## monoclinic zirconium(IV) oxide, C atom occupying an O lattice site, charge -1, spin 1/2, on the O site with 4 Zr at a mean 2.21 Å, about C1 symmetry, nucleus: Zr with 6 O at 2.05 to 2.31 Å and 1 C at 2.28 Å, 2.28 Å from the atom with the most spin
HSE results
remark: this charge is never the stable one
f-orbital spin population in the atom's PAW sphere: 0.002 electrons